DFT results

At the r2SCAN level, N2STi2 in P63/mmc shows a reflectivity at 450 nm of 43 %, a reflectivity at 550 nm of 42 %, a reflectivity at 633 nm of 41 % and a reflectivity at 650 nm of 41 %. At the r2SCAN level, IrOsP2Rb in I-4m2 shows a reflectivity at 450 nm of 42 %, a reflectivity at 550 nm of 38 %, a reflectivity at 633 nm of 39 % and a reflectivity at 650 nm of 38 %.